Task: estimate the PW91 result for Na2CuAgCo4O8 (P-1) (remark: doubtful: it includes the strain energy of another functional's geometry).
Answer: mixing enthalpy with respect to C2/m NaAgCo2O4 and C2/m NaCuCo2O4 9.366 meV/atom